Compound & Space group & Theory & Elastic stiffness constant C44 [GPa] & Largest atomic spin magnetic moment [μB] & Poisson's ratio (Voigt–Reuss–Hill average) & Polycrystalline longitudinal sound velocity [km s⁻¹] & Transverse acoustic velocity v_T in polycrystalline form [km s⁻¹] & Debye temperature Θ_D from the average sound velocity [K] \\
\hline
LuCr₂AlO₆ & R3 & HSEsol & 127.5 & 2.597 & 0.290 & 7.502 & 4.079 & 629.1 \\